First-principles data

We ran DFT (r2SCAN) on HfFeH3 (space group Cmcm) and found that its mean Bader basin volume (Hf) is 12.1 Å³, its mean Bader basin volume (Fe) is 12.4 Å³ and its mean Bader basin volume (H) is 4.8 Å³.
We ran DFT (r2SCAN) on RbIF8 (space group P4/nmm) and found that its mean Bader basin volume (Rb) is 25.3 Å³, its mean Bader basin volume (I) is 7.5 Å³ and its mean Bader basin volume (F) is 13.8 Å³.
When Y2Cu2O5 (space group C2/m) is calculated with r2SCAN+U, the mean Bader basin volume (Y) is 12.1 Å³, the mean Bader basin volume (Cu) is 11.2 Å³ and the mean Bader basin volume (O) is 12.6 Å³.
When PdAg12Au3 (space group P4/mmm) is calculated with DFT (r2SCAN), the mean Bader basin volume (Pd) is 17.4 Å³, the mean Bader basin volume (Ag) is 16.4 Å³ and the mean Bader basin volume (Au) is 19.8 Å³.
We ran r2SCAN+rVV10 on Rb2BaMgBr6 (space group P21/c) and found that its mean Bader basin volume (Rb) is 29.3 Å³, its mean Bader basin volume (Ba) is 27.7 Å³, its mean Bader basin volume (Mg) is 6.0 Å³ and its mean Bader basin volume (Br) is 42.9 Å³.
We ran DFT (r2SCAN) on CrBON (space group Pmc21) and found that its mean Bader basin volume (Cr) is 10.6 Å³, its mean Bader basin volume (B) is 1.5 Å³, its mean Bader basin volume (O) is 10.3 Å³ and its mean Bader basin volume (N) is 10.9 Å³.
When Ba2ZnBiAs (space group P21/m) is calculated with r2SCAN+rVV10, the mean Bader basin volume (Ba) is 31.0 Å³, the mean Bader basin volume (Zn) is 22.2 Å³, the mean Bader basin volume (Bi) is 54.2 Å³ and the mean Bader basin volume (As) is 39.3 Å³.
We ran r2SCAN+rVV10 on CsHg5Cl11 (space group C2/m) and found that its mean Bader basin volume (Cs) is 35.1 Å³, its mean Bader basin volume (Hg) is 22.1 Å³ and its mean Bader basin volume (Cl) is 29.3 Å³.